Compound  System  Theory  Remark  Result
low-density a-InGaZnO4 (ρ = 4.75 g/cm³)  Zn atom (bonded to 4 O; 3.08 Å from the defect) at an O vacancy holding one H (charge -1; as H on metal; the missing O was bonded to 1 In, 1 Ga and 2 Zn; nearest metals Zn at 1.7 Å, Ga at 2.0 Å, Zn at 2.3 Å, In at 2.5 Å and Zn at 3.2 Å)  r2SCAN meta-GGA  such values missed their lab check; a learned potential made the glass; it may ionize in a larger cell; metals trap two of the electrons, and in HSE06 such forms are almost never as stable as charge +1; the sign means little, as η is near 1  nuclear quadrupole coupling constant C_Q of ⁶⁷Zn 24.3 MHz; asymmetry ηQ of the quadrupole coupling tensor 0.97
α-AlF3(01-12) with one added AlF3 unit  ligand transfer F* + Sn(acac)2 → acac* + SnF(acac), which hands acac to the added Al atom (originally bonded to 5 F), 1.92 nm² cell  rev-vdW-DF2//r2SCAN+rVV10  not checked against measurements  binding energy of the reactant on the surface before reaction (negative if bound) -0.51 eV; reaction energy with products still adsorbed, relative to the separated reactants -1.93 eV; energy of the separated products relative to the separated reactants, in the most stable surface configuration found -0.89 eV